First-principles data

According to r²SCAN, YbCu4Ag (F-43m) has an rms vibrational amplitude of ytterbium along a single axis at T = 298 K of 0.082 Å, an rms vibrational amplitude of copper along a single axis at T = 298 K of 0.086 Å and an rms vibrational amplitude of silver along a single axis at T = 298 K of 0.098 Å. At the r²SCAN level, AcTiAsO2 (Cmcm) (at 300 K) shows a wavenumber below which vibrational modes carry 50% of the heat current of 63 cm⁻¹ and a wavenumber below which vibrational modes carry 90% of the heat current of 289 cm⁻¹. According to r²SCAN, VPd2 (Immm) has a magnetic moment of 0.00 μB/atom. According to HSE06 + spin-orbit coupling, n-type carriers in monoclinic RbTaO3 (C2/m) has a Seebeck coefficient at 600 K and a carrier concentration of 1e+18 cm⁻³ of -697 μV/K, a Seebeck coefficient at 600 K and a carrier concentration of 1e+19 cm⁻³ of -499 μV/K, a Seebeck coefficient at 600 K and a carrier concentration of 1e+20 cm⁻³ of -300 μV/K and a Seebeck coefficient at 600 K and a carrier concentration of 1e+21 cm⁻³ of -94 μV/K.